At the r2SCAN+rVV10 on rescaled rev-vdW-DF2 geometries level, Pt in place of one Mo atom 0.1 Å below the Mo/Si-terminated tetragonal MoSi2(110) surface (remark: the same calculation in rev-vdW-DF2 missed its lab check on pure metals) shows a formation energy of substitutional Pt on the Mo site (referenced to the elemental solids) of -1.34 eV and a segregation energy ΔE_seg referenced to a like site 4.6 Å beneath the surface (negative values favour this site) of -3.46 eV.

At the TASK on r2SCAN geometries level, Si3Ge:Bi (P-4m2, [Bi] = 2.5×10²⁰ cm⁻³, 0.694% of Si sites) (ordered alloy, periodic array of neutral dopants, site beside 2 Si and 2 Ge, at the undoped r2SCAN lattice, site symmetry mm2, no spin-orbit coupling) (remark: the same calculation in HSE06 missed its lab check; another form is close in energy, and other methods may prefer it) shows a calculated energy gap change of the dopant-free host with an equal number of excess electrons in a homogeneous neutralizing background of -0.010 eV.

At the ωB97M-V//ωB97X-D3(BJ) level, gaseous C2F3 (name: trifluorovinyl radical) shows an AEA of 2.42 eV.

According to RPBE//r2SCAN+rVV10, the reaction HF(g) → HF(surface, split or whole) on initially clean MgO(100) with 11.4 adsorbed HF molecules per nm² (1.41 nm² cell) (remark: not checked against measurements; a rebuilt layer, which a real surface needn't reach) has a mean energy of reaction for building up this coverage from zero of -1.34 eV and a mean ΔE_rxn from 8.5 nm⁻² up to this coverage of -1.22 eV.

According to r2SCAN+rVV10, CN_S defect in free-standing single-layer 2H-MoS2 (remark: such values missed their lab check) has an E(0/1+) - E_VBM of 0.63 eV, an E_CBM - E(0/1+) of 1.13 eV, a Fermi-level position of the +1/0 charge-state transition, with the vacuum level as zero of -5.53 eV, an E(1−/0) - E_VBM of 1.58 eV, an E_CBM - E(1−/0) of 0.19 eV and a Fermi-level position of the 0/-1 charge-state transition, with the vacuum level as zero of -4.58 eV.

At the r2SCAN with spin–orbit coupling + Boltzmann transport with a constant relaxation time level, the Sr-Mg-In compound SrMgIn3 (I-4m2) (r2SCAN structure) (remark: the same calculation in r2SCAN missed its lab check on Hall coefficients for a constant mean free path; so anisotropic that a polycrystal's value can lie far from the mean) shows a low-field ordinary Hall constant at 295 K for a field applied along the a direction (positive if hole-like) of 0.853 ×10⁻¹⁰ m³/C, a low-field ordinary Hall coefficient RH at 295 K for B ∥ c of -0.471 ×10⁻¹⁰ m³/C and an ordinary ⟨RH⟩ (295 K, B → 0, orientation average) of 0.411 ×10⁻¹⁰ m³/C.

At the r2SCAN+rVV10//rev-vdW-DF2 level, SiC on the (110) surface of molybdenum (remark: the same calculation in rev-vdW-DF2 missed its lab check) shows a ΔEf (vs. CH4(g), SiH4(g), H2(g)) of 0.15 eV.

At the binary-encounter-Bethe (BEB) theory on Hartree-Fock orbitals with an ωB97M-V threshold level, gaseous ZrCl2(OH)2 (name: dichlorodihydroxozirconium) (remark: not checked against measurements; Hartree-Fock's electronic state may differ from DFT's) shows a 12 eV total electron ionisation (EI) cross-section of 0.0753 Å², a 15 eV total electron ionisation (EI) cross-section of 1.26 Å², a 20 eV total electron ionisation (EI) cross-section of 4.32 Å², a 30 eV total electron ionisation (EI) cross-section of 8.50 Å², a 50 eV total electron ionisation (EI) cross-section of 12.1 Å² and a 70 eV total electron ionisation (EI) cross-section of 13.0 Å².

According to HSE06 ΔSCF on r2SCAN+rVV10 geometries, an O atom (in a molecule with no bond to the surface; bonded to H and P; donating an H bond to O; one of 2 alike) of intact adsorbed BuPO3H2 on amorphous SiO2 with 4.1 Si-CH3 per nm² (coverage 0.69 per nm²) (remark: not checked against measurements; one small patch, and a learned potential made the glass) has a core-level O 1s binding-energy shift (relative to O bonded to H and P in gaseous BuPO3H2) of -1.65 eV.

According to PBE0-D3(BJ)/SMD//B3LYP-D4, the reaction of Ge(OH)3–OGeH3 (model compound for GeO2) with HF and the H3O⁺ ion that cleaves the Ge–O linkage in water (3 further explicit waters, etchant at 1 mol/L, its parts already together, associative path) (remark: this method missed its lab check) has a G(reactant complex) − G(separated reactants) at 25 °C of 13.5 kJ/mol, a G_rel of the 1st TS (Ge–F formation with 2-fold H transfer, 25 °C, separated reactants as reference) of 38.8 kJ/mol, a relative free energy ΔG of the adduct IM1 at 25 °C (separated reactants taken as zero) of 12.5 kJ/mol, a Gibbs energy ΔG at 25 °C of transition state 2 (2 hydrogen transfers) referenced to infinitely separated reactants of 19.6 kJ/mol, a ΔG(separated reactants → adduct Int2) at 25 °C of 8.5 kJ/mol and a ΔG(TS3, Ge–O cleavage) vs. separated reactants at 25 °C of 28.0 kJ/mol.

According to r²SCAN, an O atom (bonded to 3 In and 1 Zn; 3.11 Å from the defect) at an O vacancy holding one H (charge -1; as H on metal; the missing O was bonded to 2 In and 2 Zn; nearest metals In at 1.3 Å, In at 1.7 Å, In at 2.8 Å, Zn at 3.8 Å and Ga at 3.8 Å) in amorphous InGaZnO_x (In/Ga/Zn molar ratio 3/1/2) (remark: such values missed their lab check; a learned potential made the glass; metals trap two of the electrons, and in HSE06 such forms are almost never as stable as charge +1; the sign means little, as η is near 1) has a ¹⁷O quadrupolar coupling constant C_Q of 1.73 MHz and an electric field gradient asymmetry parameter of 0.95.

According to r2SCAN+rVV10, barium-doped tetragonal ZrO2 (space group P42/nmc) with Ba on 3.12% of its cation sites and compensating vacancies on 1.56% of its O sites (clamped to the polar phase's (001) plane at -3% biaxial strain, in its own lowest orientation, one quasi-random Zr31BaO63 cell) has an effective CN of Ba of 7.3, an average bond length lav of Ba of 2.559 angstrom, an effective CN of Zr of 6.4, an average bond length lav of Zr of 2.130 angstrom, an effective CN of O of 3.2 and an average bond length lav of O of 2.132 angstrom.

According to PBEsol, perovskite CaTiO3 with 1 Ti replaced by Hf in a supercell of 8 formula units (stress-free, space group P1, pseudocubic axes a ≤ b ≤ c) (remark: not checked against measurements) has a cell length a of 3.819 angstrom, a b of 3.834 angstrom, a lattice parameter c of 3.838 angstrom, a volume per formula unit of 56.18 Å^3, a mean interoctahedral B–X–B bond angle of 152.4 deg and a maximum absolute deviation of the lattice angles α, β, γ from 90° of 1.2 deg.

At the scalar-relativistic CCSD(T) level, a pair of neutral N and K atoms in vacuum (lowest electronic state found, spin-unrestricted) (remark: unlike r2SCAN's) shows a difference between the numbers of majority- and minority-spin electrons at 0.15 Å of 0.00, a difference between the numbers of majority- and minority-spin electrons at 0.2 Å of 0.00, a difference between the numbers of majority- and minority-spin electrons at 0.25 Å of 0.00 and a difference between the numbers of majority- and minority-spin electrons at 0.3 Å of 0.00.

According to optB88-vdW//rev-vdW-DF2, cyclo[CH(SiI3)CHCHCHCH]* → C5H5* + SiI3* on the Si-terminated PtSi(011) surface (b < a < c) (remark: the same calculation in rev-vdW-DF2 missed its lab check) has an intrinsic activation energy of the surface step, from the adsorbed reactant of 1.26 eV and a TS energy vs. gas-phase reactant of -1.16 eV.

According to LAK on r2SCAN+rVV10 geometries, 2H-WS2 (P63/mmc) with N on 1.56% of the S sites (5.7×10²⁰ cm⁻³) (bulk layered crystal, periodic array of neutral dopants, at the undoped r2SCAN+rVV10 lattice, no spin-orbit coupling) (remark: not checked against measurements) has a spectral weight of the unfolded band at the Fermi surface of 54 %, a N character of the band at the Fermi surface of 9.5 % and a replaced-atom character of the undoped band at the Fermi surface of 0.5 %.